{"formula": "CsCu4S3", "sg": "P4/mmm, No. 123", "xc": "r²SCAN", "crystal density [g/cc]": 5.31, "energy relative to the most stable decomposition products [meV/atom]": 14, "cohesive energy per atom [eV per atom]": 3.67, "DOS at the Fermi level [per eV per atom]": 0.49}
{"formula": "Ge3Te4", "sg": "R-3m, No. 166", "xc": "r²SCAN", "crystal density [g/cc]": 6.16, "energy relative to the most stable decomposition products [meV/atom]": 50, "DOS at the Fermi level [per eV per atom]": 0.60}
{"formula": "L21-Ni2TiAl", "xc": "r²SCAN", "crystal density [g/cc]": 6.39, "energy relative to the most stable decomposition products [meV/atom]": -53, "cohesive energy per atom [eV per atom]": 5.03, "DOS at the Fermi level [per eV per atom]": 0.83, "experiment": "density = 6.38 g/cm³ (DO3)"}
{"formula": "K2NaAlO3", "sg": "C2/m, No. 12", "xc": "r²SCAN", "crystal density [g/cc]": 2.70, "energy relative to the most stable decomposition products [meV/atom]": 27, "cohesive energy per atom [eV per atom]": 4.32}